Computed values

| Formula | Case | Functional | Remark | Result |
|---|---|---|---|---|
| otherwise H-covered Ge(001)-2×1 | reaction SiH2* → Si* + H2(g) (elimination from an adsorbed fragment; the group's H leaves with one of its own H atoms) bridging the two atoms of one dimer (Ge and Ge), 2.56 nm² cell | RPBE//r²SCAN+rVV10 | not checked against measurements; a higher saddle may lie on the way; the saddle covers only part of the step | reaction barrier 1.67 eV; reverse activation barrier measured from the adsorbed final state 0.55 eV |
| electron-induced heterolytic cleavage GeCl₂I₂ → GeCl₂I⁺ + I⁻ in the gas phase | - | B2GP-PLYP-D3(BJ)//ωB97X-D3(BJ) | not checked against measurements | thermochemical reaction threshold ΔE(0 K) 7.64 eV |